DFT results

HSE06 hybrid DFT predicts that the (110) surface of RhAuCuZn [F-43m] (8.5 Å film) (remark: doubtful: it includes the strain energy of another functional's geometry) has a γ_surf of 1.4 J/m².

GGA-PBEsol gives a NaCl-type potassium bromide(001) slab (slab thickness = 13.1 Å) a γ_surf of 0.1 J/m².

HSE06 hybrid DFT predicts that a FeRhPdZn(110) slab [F-43m, No. 216] (slab thickness = 8.4 Å) (remark: doubtful: it includes the strain energy of another functional's geometry) has a γ_surf of 1.6 J/m².

PET-OMat-S (machine-learned potential) predicts that a CaMg2Cu4(100) slab [I4/mmm, No. 139] (slab thickness = 16.4 Å) has a γ_surf of 1.1 J/m².